Compound & Symmetry & System & Theory & Largest Cu–ligand distance in the first coordination shell [Å] & out-of-plane strain normal to (001) [%] \\
\hline
MgCu2SiSSe3 & Cm & +1.6% biaxial strain in the (001) plane & HSE06 hybrid DFT & 2.461 & -2.100 \\